Calculated properties

BaZn2AgGe [I4mm] / r²SCAN / mass per unit volume: 6.689 g/cm3 / avg. NN distance r_NN: 2.784 Å / a: 4.437 Å / cell length c: 11.31 Å / mean bond length between the Zn site and its 4 nearest neighbours: 2.639 Å
AgPtNiZn [I-4m2] / rSCAN / average DOS within approximately ±0.2 eV of the Fermi level: 0.506 states/eV per atom / average electron speed at the Fermi level: 5.874 10⁵ m/s